First-principles data

Calculations on Cu2GaAlS4 (I-42m) with PBEsol yield a heat of formation of -0.71 eV atom⁻¹.
Calculations on AlP/Al0.5Ga0.5As0.6875Sb0.3125 on GaAs(001) with HSE06+SOC yield a conduction band lineup (second layer measured from the first layer) of 0.667 eV, a valence band lineup (first layer measured from the second layer) of -1.20 eV, a theoretical energy gap of the first layer of 1.89 eV and a theoretical energy gap of the second layer of 1.36 eV.
With r2SCAN, we obtain for an amorphous Si0.9P0.1O2.05 gate dielectric on GaN (remark: a learned potential made the glass) a ρ (insulator) of 2.26 g/cm³ and an optical permittivity of the dielectric of 2.15.
With r2SCAN+rVV10, we obtain for the Ti5Te4(110)/BaS(100) interface a closest atomic contact across the interface of 2.53 Å and a dipole potential step across the interface of 1.13 eV.
Calculations on the SrZnO2(001)/RbTmS2(0001) interface with r2SCAN+rVV10 yield a work per unit area to separate the interface into two free surfaces of 0.293 J/m², a closest atomic contact across the interface of 2.95 Å and a dipole potential step across the interface of 1.04 eV.
With r2SCAN+rVV10, we obtain for the TaS2–InSe monolayer interface a work of separation without relaxation of 0.250 J/m², an interlayer distance of 3.32 Å, a contact work function of 6.14 eV and a vacuum level shift on adding the 2D layer of -0.301 eV.
With r2SCAN+rVV10, we obtain for the NdSb(100)/MgTa2O6(100) interface (remark: this method failed a lab check: work of separation) a work per unit area to separate the interface into two free surfaces of 1.17 J/m².
With r2SCAN+rVV10 with HSE06 band edges, we obtain for RbYS2(0001) grown on BaTe(100) a valence band lineup (film measured from the substrate) of 1.57 eV and a conduction band lineup (film measured from the substrate) of 2.75 eV.
Calculations on InAs0.9375Sb0.0625/In0.1875Al0.0625Ga0.75Sb on GaSb(001) with HSE06+SOC yield a conduction band lineup (second layer measured from the first layer) of 0.857 eV, a valence band lineup (first layer measured from the second layer) of -0.551 eV, a theoretical energy gap of the first layer of 0.208 eV and a theoretical energy gap of the second layer of 0.514 eV.
With r2SCAN+rVV10 with HSE06 band edges, we obtain for Y2MoO6(100) grown on BaSrTi2O6(110) [perovskite (100)] a valence band lineup (film measured from the substrate) of 0.154 eV and a conduction band lineup (film measured from the substrate) of 0.180 eV.
With r2SCAN+rVV10 with HSE06 band edges, we obtain for NaCl(100) grown on Rb2HgO2(001), lattice match 2 a valence band lineup (film measured from the substrate) of -2.77 eV and a conduction band lineup (film measured from the substrate) of 0.524 eV.
Calculations on the Ba3SnO(100)/ThIr5(10-10) interface with r2SCAN+rVV10 yield a work per unit area to separate the interface into two free surfaces of 2.37 J/m², a closest atomic contact across the interface of 2.95 Å and a work function difference (film minus the substrate) of -3.00 eV.
Calculations on Fm-3m KBr(100) on Fm-3m LiH(100) with r2SCAN+rVV10 with HSE06 band edges yield a valence band lineup (film measured from the substrate) of -1.29 eV and a conduction band lineup (film measured from the substrate) of 0.263 eV.
With r2SCAN+rVV10 with HSE06 band edges, we obtain for InP(110) grown on RbH(110), lattice match 2 a valence band lineup (film measured from the substrate) of 1.50 eV and a conduction band lineup (film measured from the substrate) of -1.02 eV.
With r2SCAN+rVV10 with HSE06 band edges, we obtain for P6/mmm HfB2(11-20) on Ibam Ba2ZnBi2(110) (remark: this method failed a lab check: a barrier's change between two metals on one substrate) a barrier height ΦBn of 0.0403 eV and a barrier height ΦBp of -0.00839 eV.
With diffusion Monte Carlo on cohesion (with LDA's fixed nodes), we obtain for Al2MgO4 spinel (Fd-3m, no. 227) an atomisation energy per atom calculated with diffusion QMC of 6.13 eV atom⁻¹. As measured, it has a cohesive energy of 6.101 eV per atom.
With r2SCAN with HSE06 band edges, we obtain for Ru on CdSe(10-10) (remark: this method failed a lab check: a barrier's change between two contacts on one III–V crystal; this method failed a lab check: a barrier's change between two nitrides or other such compounds on Si or Ge) a barrier height ΦBn of -0.274 eV and a barrier height ΦBp of 1.69 eV.
Calculations on Cd16O3S13 (P-4m2, no. 115) with r2SCAN+rVV10 yield an incompressibility of 70 GPa.
Calculations on B2C4Y (Ibam, no. 72) with PBEsol yield a modulus of elasticity in shear of 83 GPa and a modulus of elasticity in tension of 214 GPa.
Calculations on the Ta2C(0001)/hexagonal GaN(0001)B interface, lattice match 3 with r2SCAN+rVV10 yield a closest atomic contact across the interface of 2.32 Å and a dipole potential step across the interface of 0.391 eV.
With r2SCAN+rVV10, we obtain for the tetragonal ZrO2(100)/Cu2SiS3(010) interface a work per unit area to separate the interface into two free surfaces of 1.77 J/m², a closest atomic contact across the interface of 1.66 Å and a dipole potential step across the interface of -2.70 eV.
With r2SCAN, we obtain for CuInTe3Ti (P21/m, no. 11) a theoretical density of 6.25 g/cm³, a formation energy with respect to competing phases of 73 meV atom⁻¹, a cohesive energy of 3.46 eV atom⁻¹ and a density of states at the Fermi energy of 0.10 per eV per atom.
Calculations on MgO(100) grown on HfGeO4(001) with r2SCAN+rVV10 with HSE06 band edges yield a valence band lineup (film measured from the substrate) of 1.01 eV and a conduction band lineup (film measured from the substrate) of 1.46 eV.
Calculations on trigonal Si3N4(10-10) grown on BiGaO3(001) with r2SCAN+rVV10 with HSE06 band edges yield a valence band lineup (film measured from the substrate) of 0.287 eV and a conduction band lineup (film measured from the substrate) of 3.49 eV.
Calculations on Ge7O16Pb (Cmmm, no. 65) (carriers: electrons) with HSE06 yield a min[E_CB2(k) − E_CB1(k)] for k near the CBM (HSE06) of 2.25 eV and a minimum vertical separation between the two lowest conduction bands near the CBM (HSE06, up to 5 eV) of 2.25 eV.
Calculations on GaN/Al0.5625Ga0.4375N, pseudomorphic on Al0.5625Ga0.4375N(10−10) with HSE06+SOC (remark: this method failed a lab check: barrier for holes) yield a valence band lineup (first layer measured from the second layer) of 0.505 eV.
Calculations on B13C2Li (Imma, no. 74) with DD-r2SCANH yield a difference between the lowest direct and fundamental band gaps (E_dir − Eg) in DD-r2SCANH of 0.32 eV.
Calculations on BeSe(110) grown on CdTe(110) with r2SCAN+rVV10 with HSE06 band edges yield a valence band lineup (film measured from the substrate) of -0.776 eV and a conduction band lineup (film measured from the substrate) of 1.27 eV.
Calculations on the (311) surface plane of Al2OSc6 (Fm-3m, no. 225) with r2SCAN yield a surface formation energy of 1.46 J/m².
Calculations on the Au(100)/RuAl(100) interface, lattice match 4 with r2SCAN+rVV10 yield a work per unit area to separate the interface into two free surfaces of 4.25 J/m², a closest atomic contact across the interface of 2.82 Å and a work function difference (film minus the substrate) of 0.799 eV.
With r2SCAN+rVV10, we obtain for the hexagonal Co(10-10)/MoO3(100) interface a closest atomic contact across the interface of 1.80 Å and a dipole potential step across the interface of -1.76 eV.
With r2SCAN+rVV10, we obtain for the MgCl2(0001)/Si3Ge(112) [diamond structure (110)] interface a work per unit area to separate the interface into two free surfaces of 0.166 J/m², a closest atomic contact across the interface of 3.51 Å and a dipole potential step across the interface of -0.157 eV.